Simulation summary

gaseous LaOCl, name: chlorooxolanthanum | binary-encounter-Bethe (BEB) theory on G0W0 levels//ωB97X-D3(BJ) (remark: not checked against measurements) | total ionization cross section at an incident electron energy of 70 eV: 12.2 Å² | total ionization cross section at an incident electron energy of 100 eV: 11.7 Å² | total ionization cross section at an incident electron energy of 200 eV: 9.08 Å² | total ionization cross section at an incident electron energy of 500 eV: 5.26 Å² | total ionization cross section at an incident electron energy of 1000 eV: 3.16 Å²
amorphous SiO2 with a surface OH concentration of 4.1 × 10¹⁴ cm⁻², etch step (*O)Si(OH)3 + H2O(g) + NH3(g) → *OH + NH3(g) + Si(OH)4(g) (H2O breaking the last Si-O back bond, with NH3 as the proton's relay; once the site has reacted with 2 H2O), Si center with Si-O distances of 1.60, 1.61, 1.63 and 1.64 Å before reaction, 1.63 Å bond cleaved, 1.45 nm² simulation cell | HSE06-D3(BJ)//r²SCAN+rVV10 (remark: one patch of a glass that a learned potential made; one site of one small amorphous model; the reference surface relaxed to a lower form; the surface is metastable, as it has a lower form) | theoretical electronic gap of the starting thin slab model, counting surface states: 7.47 eV | vacuum-aligned HOMO level of the starting slab: -9.24 eV | slab LUMO energy vs. vacuum before the reaction step: -1.77 eV | theoretical band gap Eg of the thin slab after reaction (surface states included, any gas-phase product removed): 7.36 eV | highest occupied eigenvalue of the reacted slab, referenced to the vacuum level, with no gas-phase products present: -9.38 eV | E_LUMO of the reacted slab (E_vac = 0, any gas product removed): -2.01 eV
Ta (Im-3m, cubic), hydrogen interstitial at an edge dislocation with Burgers vector b = 1/2⟨111⟩, Burgers vector b = 1/2⟨111⟩, ξ = ⟨112⟩, glide on (110), linear defect density of 1 per 8.0 Å | PBEsol | H nearest-neighbour distance at the dislocation core: 1.97 Å | Loewdin partial charge of the hydrogen atom at the dislocation core: -0.12 e | distance r from the core center, most stable site: 2.4 Å | ΔV/V (Voronoi) of its most favorable site in the clean core: 5.8 %
Mg-for-Rh substitution at the Σ5 (310)[001] symmetric tilt grain boundary in RhAl of CsCl type, most stable solute configuration, Γ = 1/0.84 atoms/nm² | r²SCAN | d_min(Mg-Rh) at the Mg solute: 2.43 Å | d_min(Mg-Al) at the Mg solute: 2.69 Å | atomic volume of the Mg solute (Voronoi): 15.9 Å3
C (Fd-3m, cubic), substitutional As complexed with substitutional Be (AsC–BeC), charge 0, spin 1/2, about C3v symmetry, nucleus: C with 3 C at 1.51 to 1.54 Å and 1 Be at 1.62 Å, 2.49 Å from the atom with the most spin, mean of 3 alike | DD-PBE0 on HSE06 geometries | isotropic HFCC for ¹³C: 30.7 MHz | ¹³C anisotropic hyperfine parameter b (A∥ = a + 2b): 13.0 MHz | Voronoi atomic spin population ρ: 0.102 electrons
monolayer HfOI2 in the NbOI2 structure, lowest form kept from a search in a 2×1 cell, on the polar form's lattice, space group Pmma | r²SCAN+rVV10 (remark: not checked against measurements; it has no polar well; only roughly relaxed, and may have returned to the polar or another known form) | energy relative to the polar phase: 0.0 meV per 8-atom cell | magnitude of the vacuum-level difference across it: 0.00 V | height difference h between the uppermost and lowermost atomic planes: 4.15 Å
bixbyite In2O3, N atom occupying an O lattice site complexed with a Si atom occupying an In lattice site (NO–SiIn), minimum-energy configuration at every charge state | HSE06 (remark: not checked against measurements) | minimum dE_f/dε over defect orientations for biaxial tensile strain in the (001) plane, q = +4, EF at the VBM: -230 meV/% | (dE_f/dε_∥)_max over orientations, (001) biaxial strain, tension positive, q = +4, EF = E_VBM: 25 meV/% | minimum ∂E_form/∂ε over orientations, uniaxial tension along [110] with lateral relaxation, charge state +4, Fermi level at Ev: -96 meV/% | max. dE_f/dε over orientations (uniaxial stress ∥ [110], tensile ε > 0, q = +4, EF = E_VBM): 11 meV/%
HfZrO4 (P-1), Ba on Hf's site, an ordered alloy | r²SCAN with HSE06 band edges + a polaron self-interaction correction (remark: a charge may not be stable) | zero-phonon energy for electron capture at a centre of charge -1: 3.74 eV | reorganization energy for electron capture by the q = -1 defect: 1.28 eV | ⟨ħω⟩ (e⁻ capture, initial q = -1): 70 meV | lower-bound Huang-Rhys factor for capture of an electron by the defect with charge -1: 18.4 | classical barrier for nonradiative electron capture in the -1 charge state: 1.18 eV | PL FWHM (300 K, electron capture, initial charge -1): 0.75 eV
SiGe (F-43m) with V on 1.56% of the Ge sites (3.7×10²⁰ cm⁻³), ordered alloy, periodic array of neutral dopants, at the undoped r2SCAN lattice, no spin-orbit coupling | TASK on r²SCAN geometries (remark: not checked against measurements) | doped-to-undoped band velocity ratio at the Fermi surface, corrected for supercell band folding: 0.78 | unfolded spectral weight at the Fermi wave vector kF: 79 % | vanadium admixture in the band at the Fermi energy: 12 % | contribution of the replaced host atom to the band at the Fermi surface before doping: 1.0 %
reaction Ru(MeCp)2* → Ru(cyclo[C(CH2)CHCHCHCH])(MeCp)* + H* on Ru(0001) precovered with 7.5 NH per nm², slab cell with a surface area of 1.59 nm² | RPBE//rev-vdW-DF2 (remark: the layer has a lower arrangement that the search missed; any barrier to entering the layer is left out) | transition-state energy referenced to the vapour-phase reactant: 2.38 eV
interstitial H near the interface of pseudomorphic Ge on Si(001), bonded to 2 Ge (charge +1) or 1 Ge (charge -1), 7.3 Å into Ge from interface 1 | TASK (remark: one site in one model; shallow levels aren't counted) | thermodynamically stable charge state across the entire band gap of Ge: -1 e
splitting of surface-bound CH3 into adsorbed CH2 and one hydrogen adatom on the aluminum-terminated (110) face of Al3Ti precovered with 12.1 carbon atoms per square nanometer, slab cell with a surface area of 1.4 nm² | rev-vdW-DF2 (remark: this method missed its lab check on clean surfaces' barriers; the surface itself rearranges; the layer rearranges into a lower form than its reference; the layer has a lower arrangement that the search missed; counts from the reactant's rearranged layer; the search may have missed a lower arrangement of the layer; may include a further rebuilding of the surface) | activation energy from the adsorbed reactant: 1.16 eV